{"formula": "SnPb₃O₄", "sg": "I4mm", "xc": "DFT (PBEsol)", "remark": "doubtful: it relaxed to a cell whose proportions differ from the given one's by over 8%", "calculated E_gap [eV]": 0.80}